When RhLaSb (I4_1md) is calculated with r2SCAN+rVV10, the bare conduction-electron plasma energy Ep is 2.72 eV, the lowest principal unscreened plasma frequency is 2.03 eV, the lowest plasmon energy is 13.53 eV, the LSPR quality factor −ε′/ε″ (λ = 633 nm) is 0.20, the fraction of incident sunlight absorbed by an opaque specimen is 51 % and the daylight transmission at 10 nm thickness is 35 %. When IrLa2Cl (R-3m) is calculated with r2SCAN+rVV10, the calculated band gap is 0.00 eV. We ran r2SCAN+rVV10 on ordered GaTeI0.5Br0.5 (Cm) and found that its cell volume per atom is 35.4 A^3/atom. When AuCu14Ni (Amm2) is calculated with r2SCAN, the density of states at the Fermi level with spin-orbit coupling is 0.33 per eV per atom. When NpRa2S6 (P4_2/nmc) is calculated with r2SCAN+rVV10, the conduction-band effective mass parallel to the ab plane is 2.5 m₀. When VPuNaBr6 (P-31c) is calculated with r2SCAN+U, the magnitude of CQ(V) is 0.349 MHz, the highest V NQR frequency is 0.073 MHz, the electric field gradient Vzz at Br is -14.0 ×10²¹ V/m², the EFG asymmetry (Br) is 0.40, the magnitude of CQ(Br) is 104 MHz and the highest Br NQR frequency is 53.6 MHz. When AlPd4Mg2La (R-3m) is calculated with r2SCAN, the Re(ε) at 633 nm is -10 and the imaginary part of the dielectric function at 633 nm is 10. When 1T-TiS2 is calculated with r2SCAN+rVV10, the average volume of titanium atoms by Bader partitioning is 8.6 Å^3 and the average volume of sulfur atoms by Bader partitioning is 24.6 Å^3. We ran r2SCAN on AuPt2Sc3 (P4/mmm) and found that its L* is 73, its a* value is 4, its b* value is 38 and its CIELAB chroma C* is 39. We ran r2SCAN+U shifted to the HSE06 gap on TaInMn2O6 (R3) and found that its optical absorption edge at 1 μm⁻¹ (direct transitions only) is 4.02 eV, its calculated onset–gap separation (E_onset − E_gap) is 0.30 eV, its optical absorption edge at 10 μm⁻¹ (direct transitions only) is 4.45 eV, its optical absorption coefficient for vertical transitions at a wavelength of 589 nm is 0.00 per μm and its ideal solar cell efficiency η (thickness L = 0.5 μm, direct absorption) is 0.1 %. When Ni6Mg5Si (Immm) is calculated with r2SCAN, the Im ε_inter at ħω = 0.5 eV is 54, the Im ε_inter at ħω = 0.75 eV is 25, the Im ε_inter at ħω = 1 eV is 20, the Im ε_inter at ħω = 1.25 eV is 16, the Im ε_inter at ħω = 1.5 eV is 14 and the Im ε_inter at ħω = 2 eV is 12. We ran r2SCAN+rVV10 on PuRb2Te3 (C2/m) and found that its Pu spin moment magnitude (with SOC) is 4.34 Bohr magnetons and its Te spin moment magnitude (with SOC) is 0.13 Bohr magnetons. When NiP4O11 (P2_1/c) is calculated with r2SCAN+U, the effective density of states at the valence band edge at room temperature is 3.8e+20 per cm³, the splitting between the top valence band and the next same-spin band is 0.00 eV and the splitting between the highest spin-up and highest spin-down valence states is 0.29 eV. We ran r2SCAN on SrNiSn3 (Cmmm) and found that its average volume of strontium atoms by Bader partitioning is 19.6 Å^3, its average volume of nickel atoms by Bader partitioning is 17.8 Å^3 and its average volume of tin atoms by Bader partitioning is 29.4 Å^3. We ran r2SCAN+rVV10 on Bi2Sn5Y3 (Cmmm) and found that its stiffness matrix element C44 is 28.1 GPa, its stiffness matrix element C55 is 50.0 GPa and its stiffness matrix element C66 is 28.8 GPa. When NbCrO4 (I4_1md) is calculated with r2SCAN+U, the convex hull distance ΔE_hull is 8 meV/atom and the D_calc is 5.30 g/cc. When Cu3Ca2P4 (Ibam) is calculated with r2SCAN, the compression modulus is 86 GPa. We ran HSE06 on C28H28CuN14 (P-1) and found that its maximum absolute local magnetic moment on Cu (atomic-sphere integration) is 0.74 Bohr magnetons. We ran r2SCAN+rVV10 on Sr3GeO (Imma) and found that its electric field gradient Vzz at Ge is -0.60 ×10²¹ V/m², its EFG asymmetry (Ge) is 0.89, its magnitude of CQ(Ge) is 2.82 MHz, its highest Ge NQR frequency is 0.439 MHz, its electric field gradient Vzz at O is 0.27 ×10²¹ V/m² and its EFG asymmetry (O) is 0.32. We ran r2SCAN+rVV10 on Mo2TaSe4S2 (R3m) and found that its cell volume per atom is 20.2 A^3/atom. When Zr2Cr4Ga3N3 (C2/c) is calculated with r2SCAN, the cell volume per atom is 12.4 A^3/atom. We ran r2SCAN+rVV10 on Ag5Te2Se2 (C2/m) and found that its ρλ along the worst axis is 109 ×10⁻¹⁶ Ω m². We ran r2SCAN on YIr2Ga3 (Cmcm) and found that its L* is 77, its a* value is 0.00, its b* value is 11 and its CIELAB chroma C* is 11. We ran r2SCAN on YS2 (Pnma) and found that its electron effective mass me* along the a direction is 0.33 m₀, its me* along c is 0.36 m₀ and its electron mass parallel to the b-axis is 0.57 m₀. We ran HSE06 on SnRb2Te2Se (P-1) and found that its calculated band gap is 2.27 eV. When AlNaRb2Cl6 (Fm-3m) is calculated with HSE06, the calculated band gap is 5.71 eV. We ran r2SCAN on Re2MgSr4O12 (R-3m) and found that its magnitude of CQ(Re) is 194 MHz and its highest Re NQR frequency is 58.2 MHz. We ran r2SCAN on Ti2RhIr5 (Amm2) and found that its 400–700 nm absorption cross section per volume of a sphere in water in the small-particle limit is 6.0 μm²/μm³ and its 700–1350 nm absorption cross section per volume of a sphere in water in the small-particle limit is 3.4 μm²/μm³. When VSe3 (P2_1/m) is calculated with r2SCAN+rVV10, the avg. Bader charge (V) is 1.39 e and the avg. Bader charge (Se) is -0.46 e. When PtPdSc2Sb2 (Pm) is calculated with r2SCAN, the ΔE(VB1–VB2) is 0.00 eV. We ran r2SCAN on GaInAu2Sr (P4/nmm) and found that its ρλ along the worst axis is 37.5 ×10⁻¹⁶ Ω m². We ran r2SCAN on Cu4Gd4Rb2S9 (C2/m) and found that its effective hole mass parallel to b is 0.95 m₀, its a-axis hole effective mass is 1.6 m₀ and its hole effective mass perpendicular to the ab plane is 4.2 m₀.